Computed values

Calculations on the first intermediate in the aqueous cleavage of the Si-H bond of SiH(NH2)2-H (a cluster model of hydrogen-rich nitride or polysilazane) by HF2⁻ (3 further explicit waters, etchant at 1 mol/L, associative path; at this point: adduct) with ωB97M-V/SMD//B3LYP-D4 yield a Si-H Wiberg bond order (bond to the leaving group) of 0.85, an intrinsic atomic orbital charge on the central Si of 1.33 e, an intrinsic atomic orbital charge on the leaving H of -0.24 e and a Si-F Wiberg bond order (new bond) of 0.46.
Calculations on the intermediate in the aqueous cleavage of the Si-H bond of SiH2(GeH3)-H (a cluster model of SiGe) by water (helped by NH3) (3 further explicit waters, etchant at 1 mol/L, associative path; at this point: adduct) with ωB97M-V/SMD//B3LYP-D4 yield a Si-H Wiberg bond order (bond to the leaving group) of 0.89, an intrinsic atomic orbital charge on the central Si of 0.73 e, an intrinsic atomic orbital charge on the leaving H of -0.19 e and a Si-O Wiberg bond order (new bond) of 0.43.
With ωB97M-V/SMD//B3LYP-D4, we obtain for the first transition state in the aqueous cleavage of the Si-H bond of SiH2(GeH3)-H (a cluster model of SiGe) by OH⁻ with N(CH3)4⁺ (3 further explicit waters, etchant at 1 mol/L, its parts already together, associative path; at this point: Si-O forms) a Si-H Wiberg bond order (bond to the leaving group) of 0.94, an intrinsic atomic orbital charge on the central Si of 0.47 e, an intrinsic atomic orbital charge on the leaving H of -0.15 e and a Si-O Wiberg bond order (forming bond) of 0.14.